| crystal | symmetry | case | functional | remark | result |
|---|---|---|---|---|---|
| VWS2Te2 | P-6m2, no. 187 | spin-polarized, FM | DFT-LDA | - | density of states N(E) averaged over approximately E_F ± 0.4 eV 0.682 states/eV per atom; DOS spin polarization near E_F -7.37 %; highest spin moment of any atom 0.335 Bohr magnetons |
| In2Co3 | P-3m1, no. 164 | - | r2SCAN meta-GGA | - | density of states N(E) averaged over approximately E_F ± 0.2 eV 0.765 states/eV per atom; DOS spin polarization near E_F -60.61 %; arithmetic mean of the Voigt and Reuss shear moduli 46.78 GPa; E_Hill 123.1 GPa; elastic tensor component C11 167.4 GPa; elastic tensor component C12 99.04 GPa |
| InCr4Te8 | F-43m, no. 216 | uudd state | DFT (PBEsol) | - | density of states N(E) averaged over approximately E_F ± 0.4 eV 0.443 states/eV per atom; highest spin moment of any atom 2.791 Bohr magnetons; relative energy (ferromagnetic start = 0) 71.14 meV per Cr atom |
| Cu2Fe | Fmmm, no. 69 | lattice parameters set to FeIr2 values | DFT (PBEsol) | - | average nearest-neighbor distance ⟨d_NN⟩ 2.613 Å; mean distance d_avg of the 12 nearest atoms from the Cu site 2.646 Å |
| MgCaLi2I6 | R3, no. 146 | - | vdW-DF | - | computed E_g^dir 3.404 eV |
| SrS3 (strontium trisulfide) | Aea2, no. 41 | (001) biaxial strain, ε = +1.2% | SevenNet-l3i5 (machine-learned potential) | doubtful: it relaxed to a cell whose proportions differ from the given one's by over 8% | atomic volume 26.4 Å3/atom |
| Mn2NbTe6 | C2/m, no. 12 | - | rVV10 | - | min. optical phonon freq. at Γ (imag. as negative) -42.63 cm⁻¹ |
| C4H10 | P21/c | - | vdW-DF-cx | - | computed electronic band gap 7.23 eV |
| CoCa8 | Fm-3m, no. 225 | - | PET-OMat-S (machine-learned potential) | without LO-TO splitting | highest-frequency Γ mode without LO–TO splitting 195 cm⁻¹ |
| Cs2Al2Se3S | Pm | - | r2SCAN meta-GGA | - | heat of formation -1.42 eV atom⁻¹ |
| CoSc2Mg | P4/mmm, no. 123 | - | DFT (PBEsol) | - | atomic volume 19.0 Å3/atom |
| Na2SeO4 (sodium selenate) | Cmcm, no. 63 | - | DFT (PBEsol) | - | computed E_g^dir 3.474 eV |